Computed values

Q: What does r²SCAN+rVV10 give for Bi5 La3 Mg1 (P63/mcm, #193)?
A: The mass density is 9.06 g/cm³, the E_compound − E_competing phases is 44 meV atom⁻¹, the atomization energy per atom is 3.92 eV atom⁻¹ and the density of states at the Fermi energy is 0.58 per eV per atom.

Q: What does r2SCAN meta-GGA give for Eu1 Hf1 O6 P1 (Fmm2, #42)?
A: The mass density is 7.05 g/cm³, the E_compound − E_competing phases is 192 meV atom⁻¹ and the atomization energy per atom is 6.27 eV atom⁻¹.

Task: estimate the r2SCAN meta-GGA result for Bi1 Ca1 F7 (P21, #4).
Answer: mass density 4.41 g/cm³, E_compound − E_competing phases -31 meV atom⁻¹ and atomization energy per atom 3.91 eV atom⁻¹

Task: estimate the r²SCAN+U result for K2Cr3Cl2F6 (P21/c).
Answer: mass density 3.03 g/cm³ and E_compound − E_competing phases -5 meV atom⁻¹

Q: What does r2SCAN meta-GGA give for Au1 Gd1 Y1 (Pnma, #62)?
A: The mass density is 9.16 g/cm³, the atomization energy per atom is 4.51 eV atom⁻¹ and the density of states at the Fermi energy is 0.708 per eV per atom.

Q: What does r2SCAN meta-GGA give for Ir17 Mo2 U1 (R-3m, #166)?
A: The mass density is 20.85 g/cm³, the E_compound − E_competing phases is 66 meV atom⁻¹, the atomization energy per atom is 7.10 eV atom⁻¹ and the density of states at the Fermi energy is 0.82 per eV per atom.

Task: estimate the r2SCAN meta-GGA result for LiCu4As2 (R-3m).
Answer: mass density 6.60 g/cm³, atomization energy per atom 3.45 eV atom⁻¹ and density of states at the Fermi energy 0.28 per eV per atom

Q: What does r²SCAN+rVV10 give for strontium dihydroxide (P63mc, #186)?
A: The mass density is 3.61 g/cm³, the E_compound − E_competing phases is 123 meV atom⁻¹ and the atomization energy per atom is 4.35 eV atom⁻¹.

Q: What does r²SCAN+U give for Co1 I12 Sc7 (R-3, #148)?
A: The mass density is 4.67 g/cm³ and the E_compound − E_competing phases is -15 meV atom⁻¹.

Q: What does r2SCAN meta-GGA give for MgThTeO6 (P312)?
A: The mass density is 6.79 g/cm³, the E_compound − E_competing phases is -11 meV atom⁻¹ and the atomization energy per atom is 5.59 eV atom⁻¹.

Task: estimate the r²SCAN+rVV10 result for rubidium germanium tribromide (P4/mbm, #127).
Answer: mass density 4.11 g/cm³, E_compound − E_competing phases 21 meV atom⁻¹ and atomization energy per atom 3.04 eV atom⁻¹

Task: estimate the DFT (PBE) result for Ni1 S3 (P21/m, #11).
Answer: mass density 2.58 g/cm³, E_compound − E_competing phases 100 meV atom⁻¹ and atomization energy per atom 3.61 eV atom⁻¹

Q: What does r²SCAN+rVV10 give for As2 Cd3 Mn3 Te3 (Imm2, #44)?
A: The mass density is 5.55 g/cm³, the E_compound − E_competing phases is 61 meV atom⁻¹ and the atomization energy per atom is 2.95 eV atom⁻¹.

When LaCrO3 (Pnma) is measured, the density is 6.65 g/cm³ (theoretical full density).
Task: estimate the r²SCAN+U result for cubic perovskite lanthanum orthochromite.
Answer: mass density 6.82 g/cm³ and E_compound − E_competing phases 40 meV atom⁻¹

Q: What does r2SCAN meta-GGA give for C3 N2 Ta3 Ti2 (I4/mmm, #139)?
A: The mass density is 11.07 g/cm³, the E_compound − E_competing phases is 37 meV atom⁻¹ and the atomization energy per atom is 7.72 eV atom⁻¹.

Task: estimate the DFT (PBE) result for La3 Lu5 O12 (Pm, #6).
Answer: mass density 8.46 g/cm³, E_compound − E_competing phases 47 meV atom⁻¹ and atomization energy per atom 6.99 eV atom⁻¹